DFT results

rock-salt MgO, Li substituting for Mg complexed with N substituting for O, charge -1, spin 1/2, about C4v symmetry, nucleus: Mg with 5 O at 2.06 to 2.11 Å and 1 N at 2.14 Å, 2.14 Å from the atom with the most spin by HSE06 hybrid DFT (remark: the isotropic part lacks core polarization) -> ²⁵Mg principal hyperfine coupling constant of smallest magnitude -8.88 MHz, principal value of A(²⁵Mg) with the second-largest magnitude -8.88 MHz, largest-magnitude principal value of the ²⁵Mg hyperfine tensor -16.1 MHz